{"compound": "RuPtAl4", "space_group": "R-3m", "system": "(11-20) surface, 4.1 Å film", "method": "PBEsol", "surface energy [J/m2]": 1.55}
{"compound": "monoclinic Ga₂PtRh₃", "space_group": "P2/m", "method": "r2SCAN", "electronic DOS in a window of about ±0.4 eV centered on the Fermi energy [states/eV per atom]": 0.663}
{"compound": "monoclinic Y₆AsSb₅", "space_group": "C2/m", "system": "neutral Y antisite on the Sb site (Y_Sb) (site 2 of 3), 36-atom supercell, elemental reference states", "method": "r2SCAN", "defect formation enthalpy ΔHf [eV]": 5.04}
{"compound": "orthorhombic UPO₄Cl(001) surface", "space_group": "Cmcm", "system": "7.0-Å-thick slab", "method": "HSE06", "VBM depth below vacuum [eV]": 6.65}
{"compound": "monoclinic SnSi₂Ge₃(100) surface", "space_group": "C2/m", "system": "hydrogen-terminated film, 17.2 Å thick", "method": "LAK", "electron affinity (EA) [eV]": 3.57}
{"compound": "cubic BiAu₄Ba", "space_group": "F-43m", "system": "Ga at the Au position (Ga_Au), 1-in-16 replacement", "method": "r²SCAN+SOC", "electronic DOS in a window of about ±0.4 eV centered on the Fermi energy [states/eV per atom]": 0.301}
{"compound": "cubic GaCo₂Ir", "space_group": "F-43m", "method": "PBEsol", "unit cell dimension a [Å]": 5.807}
{"compound": "orthorhombic Ga₄Au₃IrLa₂", "space_group": "C222", "system": "Ag at the Au position (Ag_Au) (5-fold site), 1-in-9 replacement", "method": "r2SCAN", "substitution energy [eV]": 1.02}
{"compound": "Ge8S3Se5", "space_group": "P1", "method": "LDA", "computed largest Eg near the Fermi energy [eV]": 0.567, "computed gap between the highest occupied and lowest unoccupied levels [eV]": 0.567}
{"compound": "cubic RuNbTa₂(110) surface", "space_group": "Fm-3m", "system": "13.5-Å-thick slab", "method": "PBEsol", "electronic DOS in a window of about ±0.2 eV centered on the Fermi energy [states/eV per atom]": 0.788}
{"compound": "monoclinic Al₅In₃P₆As₂", "space_group": "Pm", "system": "Pb at the In position (Pb_In) (site 2 of 3), 1-in-6 replacement", "method": "GAM", "substitution energy [eV]": 1.64}
{"compound": "trigonal Mn₂ZrLiSe₆", "space_group": "P-3m1", "system": "neutral Se vacancy (V_Se) (next to 3 Zr), 30-atom supercell, elemental reference states", "method": "rVV10", "defect formation enthalpy ΔHf [eV]": 2.90}
{"compound": "monoclinic SnGe₃Se₃Te", "space_group": "Pm", "method": "r²SCAN+rVV10", "unit cell dimension a [Å]": 4.726, "unit-cell edge length b [Å]": 3.949, "lattice constant c [Å]": 11.12, "cell angle beta (conventional cell) [°]": 90.54}
{"compound": "cubic Al₈Pt₃Ru₅", "space_group": "Pm-3m", "method": "LAK", "computed band gap Eg [eV]": 0.00}
{"compound": "K2Li2SnTe4", "system": "(110) film, about 9 Å thick (on the ordered crystal's own axes)", "method": "TM", "electron affinity (EA) [eV]": 3.96}
{"compound": "trigonal MoP", "space_group": "P3m1", "method": "r2SCAN", "electronic DOS in a window of about ±0.4 eV centered on the Fermi energy [states/eV per atom]": 0.393}
{"compound": "hexagonal AlTi₄SiC₂", "space_group": "P-6m2", "system": "neutral Ti vacancy (V_Ti) (site 1 of 2), calculated in a cell of 32 atoms", "method": "PBEsol", "electronic DOS in a window of about ±0.4 eV centered on the Fermi energy [states/eV per atom]": 0.427}
{"compound": "rhombohedral GaZn₃Pu₂", "space_group": "R-3m", "method": "PET-OMat-S (machine-learned potential)", "highest zone-center phonon frequency of the computed cell [cm-1]": 215.5, "mixing energy relative to PuZn₂ and PuGa₂ in the Fd-3m structure [meV per atom]": -24.04}
{"compound": "bct Sn(101) surface", "space_group": "I4/mmm", "system": "10.3-Å-thick slab", "method": "WC", "remark": "doubtful", "electronic DOS in a window of about ±0.2 eV centered on the Fermi energy [states/eV per atom]": 0.551}
{"compound": "rhombohedral NbTaSr₃O₈", "space_group": "R3m", "method": "DD-RSH-CAM", "median photon energy hν for optical transitions [eV]": 11.77}
{"compound": "tetragonal SnIn₂Ag₁₂Au", "space_group": "P4mm", "system": "neutral native Au interstitial (Auᵢ), 32-atom supercell, elemental reference states", "method": "PET-OMAD-S (machine-learned potential)", "defect formation enthalpy ΔHf [eV]": 2.70}
{"compound": "tetragonal MnW₂Ti", "space_group": "P4/nmm", "method": "LDA", "electronic DOS in a window of about ±0.4 eV centered on the Fermi energy [states/eV per atom]": 0.631}
{"compound": "monoclinic Sn₄Pt₃", "space_group": "C2/m", "method": "MS-PBEl", "computed band gap Eg [eV]": 0.00}
{"compound": "orthorhombic SnPtSe(100) surface", "space_group": "Pca2₁", "system": "6.3-Å-thick slab", "method": "HSEsol+SOC", "electron affinity (EA) [eV]": 4.28}
{"compound": "ZrTiN2", "space_group": "P-3m1", "system": "(10-10) surface, 9.0 Å film", "method": "PBEsol", "electronic DOS in a window of about ±0.2 eV centered on the Fermi energy [states/eV per atom]": 0.449}
{"compound": "orthorhombic GaInAsSb(110) surface", "space_group": "P222₁", "system": "17.3-Å-thick slab", "method": "r2SCAN", "electron affinity (EA) [eV]": 4.17}
{"compound": "monoclinic Ti₃PbO₇", "space_group": "P2₁/m", "system": "Li at the Pb position (Li_Pb), 1-in-4 replacement", "method": "PBEsol", "remark": "doubtful", "total magnetic moment per cell [Bohr magnetons]": 0.334, "largest on-site spin moment [Bohr magnetons]": 0.052}
{"compound": "rhombohedral Ga₄Pt₂RhBa(10-10) surface", "space_group": "R-3m", "system": "4.9-Å-thick slab", "method": "r²SCAN+SOC", "E_vac − EF [eV]": 4.01}
{"compound": "monoclinic InCd₂CuSe₄(010) surface", "space_group": "Cm", "system": "10.5-Å-thick slab", "method": "vdW-DF2", "VBM depth below vacuum [eV]": 5.27}
{"compound": "tetragonal AlGa₃In₂As₆", "space_group": "P-4m2", "system": "Cd at the Ga position (Cd_Ga) (site 2 of 2), 1-in-6 replacement", "method": "MACE-MPA-0 (machine-learned potential)", "substitution energy [eV]": 0.51}
{"compound": "monoclinic InZnF₅", "space_group": "C2/c", "system": "neutral F vacancy (V_F) (site 2 of 3), calculated in a cell of 28 atoms", "method": "AM05", "computed largest Eg near the Fermi energy [eV]": 2.664, "computed gap between the highest occupied and lowest unoccupied levels [eV]": 0.000}
{"compound": "tetragonal RhZrMg", "space_group": "P4/nmm", "method": "PET-OMAD-S (machine-learned potential)", "C44 [GPa]": 62.09, "Poisson's ratio from the Hill-averaged bulk and shear moduli": 0.249, "isotropic aggregate VP [km s⁻¹]": 4.574, "S-wave velocity of the polycrystalline material [km s⁻¹]": 2.642, "elastic Debye temperature θD [K]": 334.3}